Relaxed structures from a DFT study of a regular In-O bond near the interface of Al2O3 on cation-terminated In0.5Ga0.5As(001)

They can include metastable forms and reference structures, such as a clean host or a free molecule. Learned potentials proposed many of the starting structures, and made any amorphous part.

A reaction's end (Al58As48Ga28H4In28O99), relaxed in r2SCAN:
265
Lattice="11.849 0 0 0 11.7451 0 0.4268 0.5867 31.418" pbc="T T T"
In 6.546 5.634 0.019
In 0.471 0.112 0.066
Ga 9.11 3.136 0.099
O 7.898 10.606 0.129
Ga 2.678 3.311 0.236
In 11.447 6.617 0.275
In 6.152 0.074 0.45
Ga 8.996 9.287 0.849
Ga 2.929 9.181 0.868
As 4.402 4.75 1.503
As 7.668 1.821 1.656
As 10.278 4.719 1.655
As 7.558 7.477 1.739
As 1.701 1.674 1.822
As 1.569 7.476 1.829
As 10.569 10.788 1.886
As 4.448 10.645 2.004
In 0.078 3.234 3.113
In 5.947 3.287 3.068
Ga 9.046 0.382 3.22
Ga 3.134 6.093 3.179
Ga 8.911 6.088 3.236
In 6.03 8.978 3.274
In 0.11 9.128 3.314
Ga 3.034 0.366 3.39
As 1.721 4.65 4.622
As 7.668 10.555 4.612
As 4.49 1.819 4.707
As 10.338 1.856 4.702
As 7.547 4.646 4.682
As 4.365 7.606 4.716
As 10.324 7.587 4.665
As 1.715 10.564 4.784
In 6.072 0.267 6.113
Ga 3.072 3.239 6.147
In 0.131 6.147 6.101
Ga 8.992 9.095 6.12
In 11.92 0.331 6.152
Ga 8.953 3.248 6.168
In 6.008 6.157 6.16
Ga 3.064 9.098 6.21
As 7.625 1.747 7.623
As 1.704 1.777 7.611
As 4.416 4.695 7.63
As 10.357 4.707 7.592
As 1.688 7.62 7.623
As 7.615 7.654 7.6
As 4.457 10.58 7.61
As 10.339 10.568 7.599
Ga 9.005 6.187 9.041
Ga 3.073 0.297 9.057
Ga 8.994 0.287 9.082
In 6.026 3.225 9.083
In 11.943 3.237 9.08
Ga 3.06 6.165 9.077
In 6.029 9.116 9.095
In 11.933 9.102 9.071
As 4.426 1.756 10.539
As 1.675 4.735 10.538
As 7.647 4.724 10.51
As 4.429 7.623 10.539
As 10.364 7.611 10.545
As 1.686 10.586 10.513
As 10.362 1.752 10.551
As 7.635 10.572 10.56
Ga 3.046 3.25 11.947
In 6.064 0.335 12.019
In 11.963 0.29 12.033
Ga 9.012 3.271 11.982
In 6.072 6.19 12.007
Ga 3.017 9.081 11.953
Ga 9.004 9.081 11.991
In 11.956 6.176 12.071
As 4.419 10.53 13.348
As 1.668 1.862 13.447
As 4.428 4.705 13.394
As 7.662 1.852 13.46
As 10.379 4.674 13.537
As 7.724 7.583 13.513
As 1.676 7.684 13.53
As 10.369 10.507 13.459
Ga 3.063 0.299 14.713
Ga 9.055 0.324 14.83
In 6.039 9.083 14.8
In 6.04 3.339 14.917
Ga 3.079 6.136 14.868
In 11.929 3.228 15.094
Ga 9.076 6.118 15.079
In 11.827 9.02 15.078
As 4.453 1.689 16.172
As 1.61 10.754 16.186
As 7.506 10.819 16.218
As 4.447 7.568 16.313
As 1.761 4.767 16.442
As 10.381 1.595 16.495
As 7.676 4.607 16.528
As 10.404 7.497 16.722
H 5.381 9.966 17.015
Ga 8.727 9.168 17.485
Ga 3.043 9.308 17.466
Ga 3.043 3 17.602
In 6.356 6.491 17.75
O 4.761 10.336 17.656
In 0.455 0.488 18.025
In 5.983 0.65 18.013
Ga 8.886 2.852 17.981
O 1.647 8.111 18.17
In 0.671 6.269 18.328
O 7.315 8.23 18.373
O 1.648 2.141 18.575
O 7.817 1.543 18.878
O 4.34 3.335 18.928
H 5.333 9.887 18.929
H 9.657 3.717 19.011
O 8.719 10.18 19.147
O 2.656 10.238 19.207
O 3.342 6.022 19.513
O 4.49 0.671 19.626
Al 1.352 9.057 19.607
O 0.757 4.637 19.757
Al 4.575 4.851 19.775
O 6.054 5.859 19.765
Al 7.303 9.229 19.844
O 11.477 9.336 19.829
O 5.581 9.893 19.932
O 11.668 11.767 19.952
Al 1.176 2.968 20.062
Al 10.193 10.651 20.13
Al 3.959 10.848 20.254
O 11.852 6.981 20.483
Al 4.418 2.259 20.571
Al 8.012 1.47 20.704
O 11.494 2.506 20.814
O 6.3 2.222 20.903
Al 3.112 6.841 20.997
O 2.306 8.365 20.955
O 9.581 0.496 21.099
O 2.626 2.926 21.081
Al 0.49 5.516 21.246
O 7.284 8.13 21.232
Al 11.029 8.346 21.336
O 4.77 4.038 21.36
Al 6.212 6.689 21.357
O 9.589 9.542 21.418
O 8.589 3.092 21.485
Al 11.446 0.847 21.626
Al 10.316 3.285 21.929
Al 6.758 3.684 21.913
O 3.21 10.642 21.898
O 7.346 11.904 21.885
O 2.152 5.673 21.997
O 4.571 6.929 21.987
O 4.323 1.209 22.167
O 10.983 4.909 22.221
O 1.266 0.932 22.399
Al 3.095 4.084 22.427
O 6.954 5.429 22.36
O 9.944 7.391 22.486
Al 8.54 8.532 22.533
O 0.353 9.069 22.519
Al 2.167 9.254 22.5
Al 6.009 1.087 22.602
Al 8.989 11.483 22.792
Al 2.892 12.143 22.855
O 10.874 11.44 23.016
O 11.021 2.322 23.247
O 6.545 2.691 23.359
Al 10.314 6.015 23.491
O 1.619 3.753 23.597
O 4.181 4.743 23.695
O 2.892 8.094 23.65
O 8.569 9.96 23.682
Al 1.042 2.074 23.793
Al 3.822 6.553 23.8
Al 11.813 10.227 23.827
O 8.845 1.156 23.938
O 7.634 7.676 23.859
Al 7.301 5.977 24.048
O 1.784 10.319 24.108
O 8.977 5.166 24.237
O 2.814 1.312 24.376
O 11.778 6.351 24.449
O 6.186 12.193 24.365
Al 7.345 1.766 24.604
Al 1.208 5.101 24.735
O 5.296 6.796 24.737
Al 10.322 1.666 24.895
Al 8.188 8.934 25.115
Al 2.408 8.969 25.119
O 12.102 1.438 25.23
Al 5.057 4.657 25.246
O 11.027 9.546 25.242
O 6.821 4.778 25.252
O 2.656 5.929 25.26
O 6.363 9.533 25.394
O 9.491 7.557 25.573
Al 8.556 4.13 25.712
Al 11.414 7.759 25.719
O 10.255 3.346 25.782
Al 6.087 11.216 25.846
Al 3.713 1.466 25.897
Al 5.407 8.146 25.898
O 4.65 3.026 25.97
O 7.849 2.509 26.067
O 1.253 8.297 26.235
O 3.74 8.739 26.232
O 1.057 4.286 26.311
O 9.759 12.23 26.264
O 4.584 11.795 26.535
O 8.599 9.693 26.708
Al 10.295 10.497 26.705
Al 0.755 1.036 26.839
O 4.552 5.354 26.916
Al 2.64 5.093 27.027
O 2.408 1.481 27.13
Al 11.436 3.654 27.091
O 11.155 6.542 27.059
Al 9.391 6.635 27.069
O 6.581 7.464 27.089
O 12.108 11.163 27.067
O 6.959 12.04 27.196
O 8.738 5.024 27.26
Al 8.474 1.261 27.366
Al 2.613 8.08 27.616
Al 4.879 3.654 27.742
O 11.561 2.055 27.868
O 1.934 6.434 27.994
Al 7.635 8.824 28.045
Al 5.613 6.324 28.14
O 3.125 3.797 28.214
O 10.83 9.438 28.213
O 4.176 7.547 28.428
O 6.06 9.706 28.443
Al 5.432 12.086 28.354
O 4.933 2.076 28.464
O 8.811 2.646 28.543
O 6.284 4.604 28.487
Al 12.123 6.189 28.458
O 8.872 7.45 28.477
Al 12.219 10.403 28.625
Al 8.028 4.203 28.728
O 11.763 4.478 28.69
O 1.967 9.512 28.701
Al 3.099 1.941 28.762
O 9.253 12.029 28.808
O 3.727 11.889 29.146
Al 10.57 1.398 29.228
Al 5.203 8.56 29.44
Al 10 8.464 29.466
O 8.441 9.488 29.531
O 6.206 7.115 29.748
O 11.44 7.171 29.684
O 11.759 11.761 29.724
Al 3.032 10.466 29.77
Al 8.091 11.15 29.789
O 6.536 12.02 29.828
O 1.734 2.119 29.919
Al 0.652 3.525 30.024
O 8.344 4.745 30.435
O 10.904 2.666 30.57
O 4.19 9.378 30.594
H 4.144 3.249 30.684
O 1.504 4.646 31.062
O 10.479 8.821 31.178
O 2.148 10.779 31.255

A reaction's end (Al58As48Ga28H4In28O99), relaxed in r2SCAN:
265
Lattice="11.849 0 0 0 11.7451 0 0.4268 0.5867 31.418" pbc="T T T"
In 6.549 5.625 0.024
In 0.473 0.109 0.064
Ga 9.115 3.13 0.101
O 7.901 10.6 0.125
Ga 2.678 3.306 0.238
In 11.449 6.609 0.276
In 6.156 0.068 0.449
Ga 8.997 9.281 0.848
Ga 2.931 9.179 0.869
As 4.402 4.744 1.512
As 7.669 1.815 1.661
As 10.279 4.714 1.661
As 7.558 7.474 1.746
As 1.7 1.67 1.827
As 1.57 7.473 1.833
As 10.569 10.784 1.888
As 4.451 10.642 2.009
In 0.079 3.23 3.123
In 5.949 3.281 3.076
Ga 9.047 0.377 3.227
Ga 3.133 6.09 3.188
Ga 8.912 6.084 3.244
In 6.03 8.975 3.285
In 0.109 9.124 3.32
Ga 3.035 0.361 3.396
As 1.719 4.649 4.635
As 7.666 10.555 4.627
As 4.49 1.815 4.718
As 10.338 1.852 4.714
As 7.548 4.642 4.692
As 4.364 7.602 4.728
As 10.324 7.585 4.676
As 1.714 10.56 4.792
In 6.07 0.268 6.131
In 0.128 6.144 6.117
Ga 8.991 9.092 6.133
In 11.919 0.326 6.163
Ga 3.072 3.236 6.159
Ga 8.953 3.245 6.181
In 6.008 6.153 6.171
Ga 3.059 9.094 6.223
As 1.704 1.772 7.625
As 7.623 1.75 7.644
As 4.416 4.692 7.646
As 10.352 4.707 7.611
As 1.682 7.619 7.644
As 7.612 7.651 7.615
As 4.452 10.575 7.624
As 10.338 10.565 7.616
Ga 3.071 0.292 9.074
Ga 8.991 0.283 9.099
In 6.027 3.232 9.109
In 11.941 3.232 9.092
Ga 3.059 6.161 9.094
Ga 8.998 6.187 9.064
In 6.024 9.11 9.11
In 11.925 9.1 9.098
As 7.636 4.739 10.547
As 1.686 10.581 10.539
As 4.432 1.745 10.555
As 10.361 1.75 10.568
As 1.676 4.725 10.554
As 4.428 7.617 10.562
As 10.347 7.617 10.575
As 7.629 10.568 10.575
In 6.065 0.324 12.045
Ga 3.053 3.239 11.959
Ga 9.011 3.273 11.996
Ga 3.021 9.075 11.978
Ga 8.971 9.075 12.03
In 11.959 0.286 12.056
In 6.074 6.216 12.062
In 11.952 6.173 12.076
As 4.425 4.693 13.414
As 4.422 10.523 13.383
As 7.67 1.845 13.475
As 1.675 1.857 13.467
As 10.372 4.681 13.547
As 1.675 7.669 13.545
As 10.341 10.52 13.479
As 7.659 7.653 13.6
Ga 3.061 0.284 14.729
Ga 9.052 0.338 14.883
In 6.041 3.318 14.924
Ga 3.061 6.105 14.888
In 5.974 9.169 14.991
In 11.946 3.243 15.092
Ga 9.041 6.131 15.058
In 11.803 9.012 15.057
As 4.473 1.666 16.22
As 1.599 10.713 16.193
As 4.445 7.496 16.348
As 7.507 10.874 16.303
As 10.428 1.614 16.505
As 7.687 4.6 16.523
As 1.74 4.767 16.478
As 10.37 7.502 16.705
Ga 2.93 9.107 17.425
O 4.655 10.328 17.448
Ga 8.73 9.182 17.523
Ga 3.049 3.005 17.614
H 4.185 11.165 17.602
In 6.385 6.467 17.774
In 0.472 0.47 18.041
Ga 9.01 2.954 17.982
In 6.175 0.835 18.102
O 1.556 8.035 18.193
In 0.495 6.241 18.321
O 7.328 8.211 18.356
H 5.118 10.082 18.352
O 1.659 2.133 18.583
O 7.964 1.651 18.917
O 4.372 3.325 18.924
H 9.782 3.864 18.973
O 2.668 10.162 19.163
O 8.693 10.179 19.184
O 3.399 6.012 19.51
O 4.472 0.66 19.56
Al 1.333 9.027 19.616
O 0.764 4.64 19.76
Al 4.615 4.836 19.783
O 6.101 5.833 19.782
Al 7.176 9.266 19.792
O 11.46 9.327 19.831
O 5.55 9.954 19.779
O 11.675 11.756 19.96
Al 1.183 2.969 20.065
Al 10.184 10.65 20.142
Al 4.006 10.784 20.206
O 11.816 6.972 20.486
Al 4.421 2.233 20.555
Al 8.067 1.496 20.745
O 11.502 2.507 20.814
O 6.322 2.205 20.865
Al 3.134 6.829 20.983
O 2.293 8.334 20.953
O 9.611 0.507 21.118
O 2.643 2.926 21.073
Al 0.502 5.523 21.25
O 7.261 8.172 21.208
Al 11.017 8.35 21.349
O 4.798 4.013 21.363
Al 6.232 6.704 21.36
O 8.608 3.111 21.501
O 9.615 9.579 21.465
Al 11.458 0.849 21.634
Al 10.336 3.293 21.94
Al 6.74 3.685 21.899
O 3.212 10.622 21.858
O 7.377 11.909 21.884
O 2.168 5.667 21.987
O 4.585 6.927 21.986
O 4.342 1.179 22.134
O 11.003 4.913 22.232
O 1.283 0.93 22.387
Al 3.107 4.077 22.426
O 6.961 5.428 22.357
O 9.922 7.393 22.479
Al 8.52 8.55 22.517
O 0.361 9.058 22.522
Al 2.177 9.243 22.489
Al 6.023 1.063 22.591
Al 9.013 11.465 22.796
Al 2.906 12.122 22.827
O 10.895 11.446 23.042
O 11.043 2.317 23.245
O 6.549 2.673 23.335
Al 10.317 6.025 23.49
O 1.634 3.747 23.594
O 2.903 8.089 23.647
O 4.192 4.742 23.687
O 8.56 9.959 23.694
Al 1.067 2.063 23.79
Al 3.831 6.549 23.791
O 7.626 7.673 23.846
Al 11.828 10.219 23.831
O 8.86 1.153 23.933
Al 7.319 5.968 24.039
O 1.801 10.315 24.099
O 8.99 5.159 24.235
O 2.838 1.302 24.353
O 11.786 6.354 24.444
O 6.197 12.184 24.357
Al 7.356 1.762 24.589
Al 1.213 5.096 24.729
O 5.292 6.784 24.748
Al 10.339 1.653 24.887
Al 8.188 8.923 25.113
Al 2.419 8.964 25.115
O 12.121 1.433 25.228
Al 5.063 4.671 25.245
O 6.83 4.772 25.243
O 11.036 9.537 25.243
O 2.663 5.92 25.256
O 6.365 9.524 25.397
O 9.491 7.546 25.564
Al 8.564 4.121 25.708
Al 11.423 7.754 25.716
O 10.261 3.334 25.779
Al 6.096 11.21 25.841
Al 3.724 1.465 25.884
Al 5.41 8.138 25.903
O 4.653 3.031 25.962
O 7.851 2.5 26.059
O 1.262 8.293 26.231
O 3.746 8.737 26.234
O 1.059 4.284 26.307
O 9.769 12.222 26.26
O 4.594 11.795 26.527
O 8.606 9.681 26.707
Al 10.301 10.488 26.703
Al 0.764 1.029 26.838
O 4.557 5.353 26.92
Al 2.644 5.088 27.023
O 2.418 1.477 27.119
Al 11.441 3.645 27.087
O 11.159 6.542 27.057
Al 9.395 6.629 27.065
O 6.586 7.456 27.092
O 12.116 11.157 27.066
O 6.967 12.031 27.194
O 8.746 5.017 27.256
Al 8.481 1.254 27.357
Al 2.618 8.077 27.615
Al 4.884 3.65 27.736
O 11.57 2.048 27.866
O 1.939 6.43 27.991
Al 7.642 8.817 28.044
Al 5.618 6.318 28.144
O 3.129 3.792 28.21
O 10.836 9.432 28.214
Al 5.438 12.083 28.349
O 4.18 7.545 28.431
O 6.069 9.699 28.448
O 4.938 2.073 28.459
O 8.822 2.639 28.536
O 6.292 4.597 28.484
Al 12.127 6.185 28.456
O 8.878 7.442 28.475
Al 12.224 10.399 28.626
Al 8.036 4.196 28.725
O 11.767 4.473 28.685
O 1.972 9.508 28.702
Al 3.105 1.937 28.754
O 9.257 12.022 28.804
O 3.732 11.884 29.139
Al 10.571 1.395 29.224
Al 5.208 8.555 29.444
Al 10.005 8.457 29.465
O 8.447 9.481 29.53
O 11.446 7.164 29.685
O 11.761 11.757 29.724
O 6.208 7.107 29.754
Al 3.038 10.463 29.769
Al 8.093 11.143 29.785
O 6.54 12.017 29.826
O 1.741 2.114 29.915
Al 0.657 3.519 30.019
O 8.348 4.735 30.435
O 10.908 2.661 30.568
O 4.195 9.375 30.597
H 4.148 3.248 30.688
O 1.505 4.64 31.061
O 10.48 8.812 31.18
O 2.155 10.779 31.255

A reaction's end (Al58As48Ga28H4In28O99), relaxed in r2SCAN:
265
Lattice="11.849 0 0 0 11.7451 0 0.4268 0.5867 31.418" pbc="T T T"
In 6.514 5.671 0.011
In 0.484 0.113 0.092
Ga 9.076 3.149 0.08
O 7.894 10.617 0.145
Ga 2.674 3.319 0.239
In 11.419 6.634 0.269
In 6.141 0.077 0.478
Ga 2.925 9.164 0.866
Ga 8.986 9.294 0.868
As 4.414 4.737 1.508
As 10.281 4.707 1.641
As 7.68 1.816 1.661
As 1.729 1.667 1.832
As 1.573 7.45 1.82
As 7.565 7.469 1.75
As 10.585 10.774 1.896
As 4.452 10.612 2.011
In 0.089 3.224 3.109
In 5.968 3.277 3.079
Ga 9.067 0.37 3.23
Ga 3.146 6.072 3.185
Ga 8.929 6.066 3.236
In 6.044 8.961 3.294
In 0.135 9.107 3.32
Ga 3.057 0.341 3.401
As 1.752 4.614 4.625
As 7.702 10.525 4.62
As 4.531 1.78 4.711
As 10.377 1.827 4.71
As 7.587 4.614 4.692
As 10.361 7.549 4.665
As 4.397 7.565 4.728
As 1.754 10.525 4.793
In 6.113 0.231 6.132
Ga 3.112 3.195 6.15
In 0.172 6.11 6.11
Ga 9.034 9.053 6.123
In 0.114 0.294 6.16
Ga 8.997 3.211 6.183
In 6.054 6.123 6.173
Ga 3.105 9.054 6.227
As 1.762 1.722 7.62
As 7.686 1.694 7.638
As 4.474 4.635 7.628
As 10.421 4.653 7.606
As 1.742 7.562 7.639
As 7.681 7.599 7.612
As 4.517 10.519 7.628
As 10.397 10.51 7.599
Ga 3.134 0.236 9.071
Ga 9.067 0.225 9.091
In 0.157 3.175 9.098
In 6.083 3.17 9.095
Ga 3.129 6.096 9.083
Ga 9.075 6.128 9.062
In 0.133 9.04 9.085
In 6.104 9.056 9.117
As 7.727 4.646 10.518
As 4.524 7.524 10.542
As 1.748 10.514 10.519
As 4.506 1.678 10.553
As 10.442 1.674 10.569
As 1.77 4.646 10.551
As 10.446 7.534 10.577
As 7.736 10.499 10.571
Ga 3.107 8.995 11.92
In 6.177 0.271 12.023
Ga 3.133 3.159 11.98
Ga 9.086 3.186 11.998
In 6.174 6.101 12.037
Ga 9.091 9.004 12.032
In 0.208 6.08 12.084
In 0.194 11.959 12.069
As 4.514 10.448 13.295
As 4.576 4.56 13.431
As 1.773 1.762 13.498
As 7.75 1.77 13.503
As 10.471 4.573 13.531
As 7.784 7.527 13.542
As 1.816 7.585 13.51
As 10.456 10.436 13.506
Ga 3.219 11.936 14.717
Ga 3.236 6.039 14.833
In 6.07 9.042 14.821
Ga 9.101 11.971 14.902
In 6.117 3.169 15.046
In 11.939 3.063 15.116
Ga 9.209 6.066 15.051
In 11.992 8.941 15.057
As 1.86 10.6 16.209
As 7.508 10.67 16.234
As 4.613 1.421 16.339
As 1.915 4.592 16.335
As 4.67 7.407 16.343
As 7.841 4.515 16.522
As 10.514 1.387 16.577
As 10.612 7.367 16.653
Ga 8.972 9.071 17.312
Ga 3.194 8.968 17.451
Ga 3.11 2.822 17.588
In 6.671 6.437 17.814
Ga 9.034 2.755 17.993
In 0.708 12.013 18.148
In 6.23 0.353 18.243
O 1.705 8.1 18.223
In 1.182 6.079 18.313
O 7.731 8.105 18.453
O 1.647 2.115 18.592
O 9.114 10.242 18.781
O 7.876 1.552 18.937
O 4.3 3.333 18.941
H 9.771 3.638 19.03
O 4.233 9.598 19.017
H 5.194 9.49 19.075
O 1.951 10.631 19.317
O 3.208 6.024 19.502
O 4.376 0.633 19.65
Al 1.208 9.049 19.611
Al 4.499 4.866 19.746
O 5.962 5.881 19.735
O 0.708 4.634 19.774
Al 7.914 9.219 19.84
O 6.628 10.51 19.803
O 11.386 9.368 19.902
O 11.564 11.901 19.988
Al 1.115 2.952 20.061
Al 10.215 10.752 20.051
Al 3.492 10.92 20.068
O 11.905 7.048 20.541
Al 4.355 2.256 20.556
Al 7.972 1.549 20.749
H 6.637 10.975 20.679
O 6.237 2.255 20.898
O 11.435 2.574 20.869
O 2.299 8.461 20.904
Al 3.026 6.895 21.002
O 9.477 0.509 21.142
O 2.567 2.944 21.077
O 9.267 9.491 21.137
O 7.186 8.133 21.178
O 4.705 4.082 21.346
Al 0.426 5.54 21.251
Al 6.138 6.721 21.316
Al 10.97 8.343 21.324
O 8.522 3.15 21.52
Al 11.366 0.903 21.653
O 3.106 10.713 21.849
Al 6.656 3.737 21.911
O 7.243 11.974 21.947
Al 10.249 3.351 21.964
O 2.101 5.698 21.996
O 4.498 6.942 21.95
O 4.241 1.3 22.202
O 10.9 4.983 22.232
O 1.186 0.977 22.426
Al 3.041 4.104 22.415
O 6.87 5.476 22.355
O 9.864 7.483 22.478
Al 8.392 8.541 22.496
O 12.118 9.113 22.509
Al 2.097 9.315 22.468
Al 5.907 1.158 22.651
Al 2.821 0.443 22.848
Al 8.908 11.561 22.825
O 10.79 11.447 23
O 10.939 2.362 23.277
O 6.47 2.751 23.371
Al 10.23 6.1 23.507
O 1.558 3.789 23.594
O 2.832 8.127 23.603
O 8.54 9.978 23.61
O 4.126 4.76 23.694
Al 0.98 2.116 23.812
Al 3.767 6.578 23.786
Al 11.758 10.266 23.825
O 7.577 7.718 23.868
O 8.772 1.202 23.975
Al 7.183 6.029 24.051
O 1.729 10.348 24.091
O 8.898 5.229 24.24
O 6.107 0.517 24.403
O 2.749 1.321 24.398
O 11.722 6.406 24.438
Al 7.271 1.832 24.627
Al 1.149 5.148 24.722
O 5.267 6.851 24.68
Al 10.255 1.726 24.931
Al 2.367 8.991 25.086
Al 8.173 8.979 25.091
O 12.04 1.484 25.247
Al 4.999 4.624 25.233
O 6.751 4.804 25.25
O 2.6 5.979 25.235
O 10.98 9.593 25.244
O 6.343 9.587 25.372
O 9.464 7.596 25.549
Al 8.498 4.189 25.716
Al 11.379 7.804 25.716
O 10.204 3.405 25.803
Al 3.668 1.462 25.908
Al 5.385 8.19 25.855
Al 6.053 11.254 25.873
O 4.61 3.018 25.973
O 7.804 2.564 26.076
O 1.217 8.34 26.221
O 3.708 8.761 26.189
O 9.713 0.535 26.287
O 1.012 4.327 26.301
O 4.545 11.805 26.566
O 8.569 9.736 26.687
Al 10.261 10.543 26.71
Al 0.719 1.069 26.842
O 4.502 5.37 26.878
Al 2.597 5.122 27.014
O 2.371 1.497 27.145
Al 11.401 3.688 27.102
O 11.116 6.579 27.052
Al 9.352 6.679 27.054
O 6.545 7.499 27.054
O 12.07 11.197 27.064
O 6.929 12.084 27.215
O 8.672 5.085 27.258
Al 8.433 1.323 27.396
Al 2.588 8.111 27.588
Al 4.833 3.678 27.743
O 11.528 2.085 27.875
O 1.9 6.471 27.974
Al 7.603 8.87 28.028
Al 5.573 6.358 28.105
O 3.08 3.825 28.205
O 10.801 9.469 28.204
Al 12.091 6.224 28.448
O 4.148 7.575 28.398
O 6.022 9.739 28.416
Al 5.406 12.113 28.379
O 4.898 2.105 28.475
O 8.704 2.703 28.547
O 6.221 4.649 28.479
O 8.837 7.499 28.458
Al 12.207 10.414 28.61
Al 7.964 4.26 28.728
O 11.744 4.512 28.695
O 1.954 9.537 28.682
Al 3.068 1.962 28.775
O 9.244 12.089 28.838
O 3.7 11.916 29.171
Al 10.612 1.38 29.258
Al 5.178 8.584 29.415
Al 9.968 8.498 29.458
O 8.413 9.535 29.509
O 6.182 7.145 29.723
O 11.413 7.205 29.674
O 11.775 11.759 29.731
Al 3.011 10.481 29.774
Al 8.085 11.192 29.809
O 6.517 12.036 29.848
O 1.701 2.137 29.924
Al 0.632 3.552 30.033
O 8.306 4.786 30.436
O 10.885 2.682 30.563
O 4.173 9.387 30.579
H 4.119 3.262 30.662
O 1.498 4.657 31.074
O 10.45 8.84 31.169
O 2.135 10.767 31.267
